Calculated properties

r2SCAN meta-GGA predicts that an Al₂Cr₃Ge₄(311) slab (Pmmn) has a γ_surf of 1.2 J/m2.

r2SCAN meta-GGA predicts that a W₂YO₆(100) slab (Pmc2₁) has a γ_surf of 1.3 J/m2.

r2SCAN meta-GGA predicts that the (211) surface of PdIn (Pm-3m) has a γ_surf of 1.0 J/m2.

r2SCAN meta-GGA gives a SnCs₄O₄(110) slab (P4̄2₁c) a γ_surf of 0.2 J/m2.

r2SCAN meta-GGA gives a ZrYO₃(011) slab (C2) a γ_surf of 0.9 J/m2.

r2SCAN meta-GGA gives a BePt₈Ir₈Si₇(111) slab (F4̄3m) a γ_surf of 2.1 J/m2.

r2SCAN meta-GGA predicts that a Zn₂Cu₄Sr(001) slab (Pnma) has a γ_surf of 1.0 J/m2.

r²SCAN+U predicts that the (110) surface of Lu3BiMo2O12 (P2/c) (remark: perhaps lowered by a distortion) has a γ_surf of 0.9 J/m2.

r2SCAN meta-GGA predicts that a MgZn2-type Ru₂Zr(202̄1) slab has a γ_surf of 2.6 J/m2.

r²SCAN+rVV10 predicts that a Rb₂BrCl₅(011̄5) slab (R3̄m) has a γ_surf of 0.3 J/m2.

r2SCAN meta-GGA predicts that a Sn₂Mg₆Ca₃Si₃(101̄2) slab (P6₃/m) has a γ_surf of 0.9 J/m2.

r²SCAN+rVV10 predicts that a Ga₂OCl₄(011) slab (P1̄) has a γ_surf of 0.2 J/m2.

r2SCAN meta-GGA gives a GaAcO₃(112̄0) slab (R3̄c) a γ_surf of 1.3 J/m2.

r2SCAN meta-GGA gives a GaNi₂O₄(210) slab (Fd3̄m) a γ_surf of 1.6 J/m2.

r2SCAN meta-GGA gives a BeCa₃O(100) slab (Pm3̄m) a γ_surf of 0.7 J/m2.

r2SCAN meta-GGA gives a Mg₂LaLi(010) slab (Cmcm) a γ_surf of 0.7 J/m2.